Calculated properties

| Formula | Space group | System | Theory | Remark | Result |
|---|---|---|---|---|---|
| V-Ir-Cu compound V2Ir9Cu | P4/mmm, #123 | neutral Ir vacancy (site 3 of 4), 48-atom cell, from the pure elements | PET-OMAD-S (machine-learned potential) | - | ΔE_f 2.7 eV |
| titanium molybdenum carbide TiMoC | I41md, #109 | - | PET-OMat-S (machine-learned potential) | - | lowest zone-center optical phonon frequency (negative if imaginary) 147.5 cm-1 |
| cubic BaOsO3 | - | - | r2SCAN | - | average DOS within approximately ±0.4 eV of the Fermi level 0.342 states/eV per atom; spin polarization P close to the Fermi level -26.99 %; highest spin magnetic moment among all atomic sites 1.012 μ_B |
| SbSe2 | C2/m, #12 | free-standing 2D crystal, 4 layers | HSE06+D3 | - | CBM depth below vacuum 3.8 eV |
| Nb-W compound Nb3W5 | Im-3m, #229 | neutral C interstitial, 32-atom cell | HSEsol | - | average DOS within approximately ±0.4 eV of the Fermi level 0.386 states/eV per atom |
| copper indium telluride CuInTe2 | I-42d, #122 | Ni replacing In, 1 in 8 | r2SCAN | - | unit-cell parameter a 6.179 Å; lattice constant c 12.35 Å; average nearest-neighbor distance at the 4-coordinate dopant site 2.547 Å; volumetric strain based on volume per atom -2.829 % |
| zirconium vanadium antimonide Zr6VSb2 | P31m, #157 | Pb replacing Sb, 1 in 6 | HSE03 | - | average DOS within approximately ±0.4 eV of the Fermi level 0.696 states/eV per atom |
| Hf6ZrC3N4 | C2/m, #12 | - | AM05 | - | average DOS within approximately ±0.4 eV of the Fermi level 0.209 states/eV per atom |
| cesium thorium iodide Cs2ThI6 | P-3m1, #164 | Cl replacing I, 1 in 18 | PBEsol | - | theoretical maximum gap around the Fermi energy 3.062 eV; theoretical occupied-unoccupied gap 3.062 eV |
| (010) ordered Cd0.25Zn0.75S0.5Se0.5 surface | Cm, #8 | 7.9 Å film | r2SCAN+D4 | - | CBM depth below vacuum 3.7 eV |
| Nb-Au compound NbAu4 | R-3m, #166 | (10-11) slab, 10.0 Å film | PBEsol | - | average DOS within approximately ±0.2 eV of the Fermi level 0.413 states/eV per atom |
| BaLaMg5Si3 | Imm2 | - | r2SCAN | - | average DOS within approximately ±0.4 eV of the Fermi level 0.343 states/eV per atom; ΔE_mix vs. P4mm La2Mg5Si3 and P4mm Ba2Mg5Si3 20.85 meV/atom |
| Zr5Te4 | I4/m | Mg substituting for Zr (7-fold site), 1 in 15 | HSE03 | - | average DOS within approximately ±0.4 eV of the Fermi level 0.555 states/eV per atom |
| Ag-Pd-Sn compound Ag2PdSn | P-6m2, #187 | - | vdW-DF2 | - | average DOS within approximately ±0.4 eV of the Fermi level 0.492 states/eV per atom |
| tin germanide SnGe5 | P3m1, #156 | neutral Ge vacancy (site 7 of 10), 48-atom cell | PBEsol | doubtful | total magnetization of the cell 0.209 μ_B; highest spin magnetic moment among all atomic sites 0.026 μ_B |
| ordered Sr0.5Ca0.5I2 | P2/m, #10 | free-standing 2D crystal, 1 layer | rev-vdW-DF2 | - | IP 6.9 eV |